Simulation summary

At the r²SCAN+rVV10 level, a surface Co atom (bonded to H and 9 Co, and to O of the adsorbate; 0.1 Å above the adsorbate-free surface's top heavy atom) beside the adsorbed product of the step OMe* → H2C=O* + H* (earlier: OMe is adsorbed alone) on bare Co(0001) (coverage 1.19 per nm²) (remark: the product may have lower forms) shows a bond length Co-H of 1.79 Å, a shortest bond length Co-Co of 2.44 Å, a longest bond length Co-Co of 2.57 Å and a bond length Co-O (to the adsorbate) of 2.05 Å.